Calculated properties

Task: estimate the r²SCAN+rVV10 result for the reaction P-O + HCl → P-Cl + H-O of one molecule with one P-O bond in P-doped silica glass (PSG, atomic P/Si = 1/8, Si₃₂P₄O₇₄ supercell) (at one 1.58 Å bond selected for low product energy, attacked P coordinated by 4 O, leaving O by 1 P and 1 Si, P–O–Si angle 143°) (remark: the glass is a bond-switching model; rough, as the saddle's unstable mode wasn't resolved).
Answer: ZPE correction to the TS energy (relative to the gas-phase molecule and the empty glass) 0.07 eV

Q: What does r²SCAN+rVV10 give for the reaction Si-OH + HCl → Si-Cl + H2O of one molecule with one Si-OH bond in SiO₂ (amorphous, Si:OH = 6:1, model formula Si₃₆O₇₅H₆) (for a representative 1.62 Å bond between the Si under attack (bound to 4 O) and the leaving-group O (bound to 1 H and 1 Si, bond angle 114°)) (remark: the glass is a bond-switching model; the highest of 2 saddles)?
A: The ZPE correction to the TS energy (relative to the gas-phase molecule and the empty glass) is 0.15 eV.

Q: What does r²SCAN+rVV10 give for the reaction Si-O + H2O → Si-OH + H-O of one molecule with one Si-O bond in Zn₂SiO₄ glass (scission of one typical 1.66 Å bond, first shell of attacked Si: 4 O, of departing O: 2 Si + 1 Zn, O-centered angles involving this bond 120° and 121°) (remark: a learned potential made the glass; other bonds change too; the highest of 2 saddles; rough, as the saddle's unstable mode wasn't resolved; includes a lasting rearrangement of the glass)?
A: The ZPE correction to the TS energy (relative to the gas-phase molecule and the empty glass) is 0.11 eV.

Q: What does r²SCAN+rVV10 give for the reaction Ta-O + H2O → Ta-OH + H-O of one molecule with one Ta-O bond in Ta₂O₅ glass (single typical site: bond length 2.07 Å, Ta under attack with 6 O neighbors, departing O with 3 Ta neighbors and angles to the bond of 106° and 106°) (remark: a learned potential made the glass; other bonds change too; the attacked bond doesn't fully break)?
A: The ZPE correction to the TS energy (relative to the gas-phase molecule and the empty glass) is 0.03 eV and the ΔZPE of reaction (vs. free molecule + bare glass) is 0.12 eV.

Q: What does r²SCAN+rVV10 give for the reaction O-H* + SiCl4 → O-SiCl3* + HCl (first ligand exchange) on hydroxylated TiO₂ (anatase) (001), 4.7 terminal OH/nm^2 (slab model with a 1.28 nm² lateral cell) (remark: the saddle covers only part of the step)?
A: The zero-point correction to ETS, with the separated reactants as the zero of energy is 0.04 eV.

Task: estimate the r²SCAN+rVV10 result for the etch step (*O)2Si(CH3)2 + HF(g) + H2O(g) → (*O)SiF(CH3)2 + *OH + H2O(g) (HF breaking the Si-O back bond, with H2O as the proton's relay) on a-SiO₂ surface at a coverage of 4.1 Si-CH₃ nm⁻² (central Si with r(Si–O) = 1.64, 1.65 Å and r(Si–C) = 1.84, 1.85 Å before reaction, scissile bond 1.65 Å, A_cell = 1.45 nm²) (remark: one patch of a glass that a learned potential made; one site of one small amorphous model).
Answer: ZPE correction to ETS (referenced to the separated reactants) 0.12 eV

Q: What does r²SCAN+rVV10 give for the reaction Si-N + NH3 → Si-NH2 + H-N of one molecule with one Si-N bond in Hf₂Si₂O₅N₂ glass (single representative site, d(Si–N) = 1.69 Å, attacked Si coordination: 2 O + 2 N, leaving N coordination: 3 Si, ∠Si–N–Si = 120° and 151° to the breaking bond) (remark: a learned potential made the glass; other bonds change too; the attacked bond doesn't fully break)?
A: The ZPE correction to the TS energy (relative to the gas-phase molecule and the empty glass) is 0.03 eV and the ΔZPE of reaction (vs. free molecule + bare glass) is 0.19 eV.

Task: estimate the r²SCAN+rVV10 result for the reaction B-C + H2O → B-OH + H-C of one molecule with one B-C bond in amorphous SiBCN with 8% H (modelled as Si28B24N54C8H10) (at one 1.61 Å bond picked as typical, with the attacked B bonded to 2 N and 1 C, and the leaving C to 1 B and 3 Si at angles of 102°, 110° and 132° to the bond) (remark: the glass is a bond-switching model; other bonds change too; this glass's gap and easiest reactions may be those of defects; a higher saddle may lie on the way).
Answer: ZPE correction to the TS energy (relative to the gas-phase molecule and the empty glass) 0.02 eV

Q: What does r²SCAN+rVV10 give for the reaction Si-H + H2 → Si-H + H2 of one molecule with one Si-H bond in non-crystalline SiCN hydrogenated to 39 at.% H (cell formula Si₃₆N₂₂C₂₈H₅₄) (single typical site, bond length 1.49 Å, target Si coordination: 1 H, 1 N, 2 C, leaving H coordination: 1 Si) (remark: the glass is a bond-switching model; other bonds change too)?
A: The ZPE correction to the TS energy (relative to the gas-phase molecule and the empty glass) is 0.08 eV.

Q: What does r²SCAN+rVV10 give for the reaction Si-O + HF → Si-F + H-O of one molecule with one Si-O bond in a-SiOₓ (x = 1.75, Si₄₀O₇₀ model) (for a representative 1.63 Å Si–O bond, attacked Si coordinated by 3 O and 1 Si, leaving O by 2 Si, Si–O–Si angle 147°) (remark: the glass is a bond-switching model; the attacked bond doesn't fully break)?
A: The ZPE correction to the TS energy (relative to the gas-phase molecule and the empty glass) is 0.03 eV and the ΔZPE of reaction (vs. free molecule + bare glass) is 0.10 eV.

Task: estimate the r²SCAN+rVV10 result for the reaction Si-N + H2 → Si-H + H-N of one molecule with one Si-N bond in Si₃N₄ glass (single typical site: bond length 1.75 Å, Si under attack with 4 N neighbors, departing N with 3 Si neighbors and angles to the bond of 113° and 123°) (remark: a learned potential made the glass; the attacked bond doesn't fully break).
Answer: ZPE correction to the TS energy (relative to the gas-phase molecule and the empty glass) 0.15 eV and ΔZPE of reaction (vs. free molecule + bare glass) 0.29 eV

Task: estimate the r²SCAN+rVV10 result for the reaction Si-CH3 + H2S → Si-SH + CH4 of one molecule with one Si-CH3 bond in organosilicate glass (SiCOH) with CH3/Si = 2/3 (Si₂₇C₁₈O₄₅H₅₄ model) (at a typical Si–C linkage of 1.83 Å, target Si bonded to 3 O and 1 C, leaving C to 3 H and 1 Si, with Si–C–X angles of 109°, 110° and 113°) (remark: the glass is a bond-switching model; other bonds change too).
Answer: ZPE correction to the TS energy (relative to the gas-phase molecule and the empty glass) 0.01 eV

Q: What does r²SCAN+rVV10 give for the reaction Si-H + HF → Si-F + H2 of one molecule with one Si-H bond in Si₄₄N₆₂H₂₆ model of a-SiN:H with 20% hydrogen content (cleavage of one 1.48 Å bond chosen for a low-lying transition state, the Si under attack having one H neighbor at 1.48 Å and three N at 1.71, 1.76 and 1.79 Å, the leaving H bonded to 1 Si) (remark: the glass is a bond-switching model; other bonds change too; the highest of 2 saddles; a higher saddle may lie on the way)?
A: The ZPE correction to the TS energy (relative to the gas-phase molecule and the empty glass) is -0.07 eV.

Q: What does r²SCAN+rVV10 give for the reaction Al-O + H2O → Al-OH + H-O of one molecule with one Al-O bond in Al₃O₃N glass (single bond of length 1.85 Å chosen for a low saddle-point energy, nearest neighbours 4 O and 1 N for the attacked Al and 3 Al for the leaving O, angles to the bond at the latter 132° and 139°) (remark: a learned potential made the glass; other bonds change too; rough, as the saddle's unstable mode wasn't resolved; a higher saddle may lie on the way)?
A: The ZPE correction to the TS energy (relative to the gas-phase molecule and the empty glass) is 0.05 eV.

Q: What does r²SCAN+rVV10 give for the reaction Al-N + H2 → Al-H + H-N of one molecule with one Al-N bond in AlN glass (single site chosen for a low-energy product: bond length 1.79 Å, Al under attack bound to 4 N, departing N bound to 3 Al with angles of 107° and 136° to that bond) (remark: a learned potential made the glass; the attacked bond doesn't fully break)?
A: The ZPE correction to the TS energy (relative to the gas-phase molecule and the empty glass) is 0.21 eV.

Q: What does r²SCAN+rVV10 give for the reaction Si-N + HF → Si-F + H-N of one molecule with one Si-N bond in Si₄₀O₄₀N₁₈C₁₀H₁₄ model of amorphous SiOCN with 11 at.% hydrogen (single representative site, d(Si–N) = 1.72 Å, attacked Si coordination: 2 O + 2 N, leaving N coordination: 3 Si, ∠Si–N–Si = 122° and 127° to the breaking bond) (remark: the glass is a bond-switching model; the attacked bond doesn't fully break)?
A: The ZPE correction to the TS energy (relative to the gas-phase molecule and the empty glass) is -0.01 eV and the ΔZPE of reaction (vs. free molecule + bare glass) is 0.13 eV.

Q: What does r²SCAN+rVV10 give for the reaction Si-CH3 + H2 → Si-H + CH4 of one molecule with one Si-CH3 bond in amorphous organosilicate dielectric (SiCOH) averaging 0.33 methyl groups per silicon atom (simulated as Si₃₀C₁₀O₅₅H₃₀) (at a typical Si–C linkage of 1.83 Å, target Si bonded to 3 O and 1 C, leaving C to 3 H and 1 Si, with Si–C–X angles of 110°, 111° and 112°) (remark: the glass is a bond-switching model; other bonds change too)?
A: The ZPE correction to the TS energy (relative to the gas-phase molecule and the empty glass) is 0.14 eV.

Task: estimate the r²SCAN+rVV10 result for the reaction P-O + H2 → P-H + H-O of one molecule with one P-O bond in BPSG with an atomic ratio B:P:Si = 3:2:14 (modeled as Si₂₈B₆P₄O₇₅) (one representative bond, r = 1.56 Å, attacked atom P (neighbors O ×4), leaving atom O (neighbors P ×1, Si ×1, bond angle 147°)) (remark: the glass is a bond-switching model; the highest of 2 saddles; the H passes by way of another atom; a higher saddle may lie on the way).
Answer: ZPE correction to the TS energy (relative to the gas-phase molecule and the empty glass) 0.14 eV

Q: What does r²SCAN+rVV10 give for the reaction Si-O + HCl → Si-Cl + H-O of one molecule with one Si-O bond in organosilicate glass (SiCOH) with 25% of the bridging O atoms replaced by CH₂ (Si₃₂C₁₆O₄₈H₃₂ supercell) (attack on Si bonded to 3 O and 1 C, cleaving one typical 1.63 Å bond to O that bridges 2 Si at 140°) (remark: the glass is a bond-switching model; the attacked bond doesn't fully break)?
A: The ZPE correction to the TS energy (relative to the gas-phase molecule and the empty glass) is 0.11 eV and the ΔZPE of reaction (vs. free molecule + bare glass) is 0.14 eV.

Q: What does r²SCAN+rVV10 give for the reaction Si-H + H2 → Si-H + H2 of one molecule with one Si-H bond in hydrogenated a-SiC containing 42 atom % H (Si₄₀C₄₄H₆₀ supercell) (at one 1.47 Å Si–H bond selected for a low transition-state energy, attacked Si coordinated by 1 H and 3 C, leaving H by 1 Si) (remark: the glass is a bond-switching model; other bonds change too)?
A: The ZPE correction to the TS energy (relative to the gas-phase molecule and the empty glass) is 0.11 eV.

Q: What does r²SCAN+rVV10 give for the reaction B-O + NH3 → B-NH2 + H-O of one molecule with one B-O bond in Si₃₀B₈O₇₂ model of borosilicate glass with four B for every 15 Si (one representative bond, r = 1.36 Å, attacked atom B (neighbors O ×3), leaving atom O (neighbors B ×1, Si ×1, bond angle 145°)) (remark: the glass is a bond-switching model)?
A: The ZPE correction to the TS energy (relative to the gas-phase molecule and the empty glass) is 0.00 eV and the ΔZPE of reaction (vs. free molecule + bare glass) is 0.11 eV.

Task: estimate the r²SCAN+rVV10 result for the reaction Si-O + H2O → Si-OH + H-O of one molecule with one Si-O bond in amorphous Si2N2O (at one 1.63 Å bond picked for a low transition state, with the attacked Si bonded to 3 O and 1 N, and the leaving O to 2 Si at an angle of 120° to the bond) (remark: a learned potential made the glass; the attacked bond doesn't fully break).
Answer: ZPE correction to the TS energy (relative to the gas-phase molecule and the empty glass) 0.00 eV and ΔZPE of reaction (vs. free molecule + bare glass) 0.12 eV

Task: estimate the r²SCAN+rVV10 result for the etch step (*Ge)GeCl3 + Cl(g) → *Ge• + GeCl4(g) (Cl• breaking the last Ge-Ge back bond; once the site has reacted with 2 Cl2) on Si₀.₅Ge₀.₅(100)-(2×1), with one Cl on each dimer atom (Ge site starting with three Ge–Cl bonds (2.17, 2.17, 2.18 Å) and one Ge–Ge bond (2.57 Å), 1.22 nm² periodic cell) (remark: includes the strain of a crowded layer; one random arrangement of the alloy; without the halogen atom's spin-orbit coupling).
Answer: ZPE(TS) − ZPE(separated reactants) 0.00 eV, ZPE correction to the adsorption energy before reaction 0.01 eV and zero-point contribution to the reaction energy with reactants and products both at infinite separation 0.02 eV

Task: estimate the r²SCAN+rVV10 result for the reaction Al-O + NH3 → Al-NH2 + H-O of one molecule with one Al-O bond in Al₂O₃ glass (single typical site: bond length 1.77 Å, Al under attack with 4 O neighbors, departing O with 3 Al neighbors and angles to the bond of 115° and 118°) (remark: a learned potential made the glass; other bonds change too; rough, as the saddle's unstable mode wasn't resolved; the attacked bond doesn't fully break; a higher saddle may lie on the way).
Answer: ZPE correction to the TS energy (relative to the gas-phase molecule and the empty glass) 0.13 eV

Task: estimate the r²SCAN+rVV10 result for the reaction Si-O + H2O → Si-OH + H-O of one molecule with one Si-O bond in amorphous silicon oxycarbide with 9% C and no H (modelled as Si42C10O64) (at one 1.61 Å bond picked as typical, with the attacked Si bonded to 4 O, and the leaving O to 2 Si at an angle of 129° to the bond) (remark: the glass is a bond-switching model; the attacked bond doesn't fully break).
Answer: ZPE correction to the TS energy (relative to the gas-phase molecule and the empty glass) -0.01 eV and ΔZPE of reaction (vs. free molecule + bare glass) 0.11 eV

Task: estimate the r²SCAN+rVV10 result for the reaction Ga-O + H2 → Ga-H + H-O of one molecule with one Ga-O bond in amorphous InGaZnO4 (at one 2.13 Å bond picked for a low transition state, with the attacked Ga bonded to 5 O, and the leaving O to 2 Zn, 1 In and 1 Ga at angles of 93°, 121° and 129° to the bond) (remark: a learned potential made the glass; reducing the cations instead may be far more favourable).
Answer: ZPE correction to the TS energy (relative to the gas-phase molecule and the empty glass) 0.12 eV and ΔZPE of reaction (vs. free molecule + bare glass) 0.23 eV

Task: estimate the r²SCAN+rVV10 result for the reaction Sr-O + H2O → Sr-OH + H-O of one molecule with one Sr-O bond in SrTiO₃ glass (one representative site: d(Sr–O) = 2.59 Å, attacked Sr neighbors 7 O, leaving O neighbors 1 Ti + 3 Sr, ∠Sr–O–X = 89°, 97°, 110° from this bond) (remark: a learned potential made the glass; other bonds change too; the attacked bond doesn't fully break).
Answer: ZPE correction to the TS energy (relative to the gas-phase molecule and the empty glass) 0.00 eV and ΔZPE of reaction (vs. free molecule + bare glass) 0.10 eV

Task: estimate the r²SCAN+rVV10 result for the reaction Mg-O + H2O → Mg-OH + H-O of one molecule with one Mg-O bond in MgSiO₃ glass (at one 1.91 Å bond chosen for a low-lying TS, where the attacked Mg has 5 O neighbors and the leaving O has 1 Si and 2 Mg, at 88° and 170° to the bond) (remark: a learned potential made the glass; other bonds change too; the attacked bond doesn't fully break).
Answer: ZPE correction to the TS energy (relative to the gas-phase molecule and the empty glass) 0.08 eV and ΔZPE of reaction (vs. free molecule + bare glass) 0.09 eV

Task: estimate the r²SCAN+rVV10 result for the reaction Si-O + HBr → Si-Br + H-O of one molecule with one Si-O bond in organosilicate glass (SiCOH) with CH3/Si = 1 (Si₂₂C₂₂O₃₃H₆₆ model) (attack on Si bonded to 3 O and 1 C, cleaving one typical 1.63 Å bond to O that bridges 2 Si at 148°) (remark: the glass is a bond-switching model; rough, as the saddle's unstable mode wasn't resolved).
Answer: ZPE correction to the TS energy (relative to the gas-phase molecule and the empty glass) 0.12 eV

Task: estimate the r²SCAN+rVV10 result for the reaction MoO2Cl2 → MoO2Cl* + Cl* (dissociative adsorption) on ruthenium (0001) surface with a quarter monolayer of oxygen adsorbed at hcp sites in a (2×2) pattern (slab model with a 1.01 nm² lateral cell).
Answer: zero-point correction to ETS, with the separated reactants as the zero of energy -0.02 eV and change in the product's energy relative to the separated reactants on including ZPE 0.00 eV

Q: What does r²SCAN+rVV10 give for the reaction La-O + NH3 → La-NH2 + H-O of one molecule with one La-O bond in LaAlO₃ glass (one representative site: d(La–O) = 2.45 Å, attacked La neighbors 6 O, leaving O neighbors 1 Al + 3 La, ∠La–O–X = 99°, 112°, 121° from this bond) (remark: a learned potential made the glass; other bonds change too; the attacked bond doesn't fully break; a higher saddle may lie on the way)?
A: The ZPE correction to the TS energy (relative to the gas-phase molecule and the empty glass) is 0.03 eV.

Q: What does r²SCAN+rVV10 give for the reaction C4H10O3P* + H2O → BuPO3H2 + OH* at a full inhibitor layer of butylphosphonic acid (bound by BuPO3H2 + OH* → PC4H10O3* + H2O; 5.6 per nm²) on Cu2O(100) with 5.6 bridging OH per nm² (a model of copper's native oxide) (1.43 nm² cell)?
A: The ΔE_ZPE of the transition state with respect to the isolated reactants is 0.05 eV.